compound	symmetry	method	result
GaIn₂O₆Y	P6̄m2	PBE	Hill shear modulus 45.00 GPa; Hill-averaged Young's modulus 122.1 GPa; elastic stiffness coefficient c11 208.4 GPa; elastic stiffness coefficient c12 148.4 GPa; elastic stiffness coefficient c13 90.62 GPa
ordered Ta₀.₅Nb₀.₅P	Imm2	PET-OMat-S (machine-learned potential)	Hill shear modulus 111.4 GPa; Hill-averaged Young's modulus 281.2 GPa; Hill-averaged Poisson ratio 0.262; longitudinal sound velocity vl (polycrystalline) 6.308 km s⁻¹; vt (polycrystal) 3.581 km s⁻¹; θD from elastic constants 469.9 K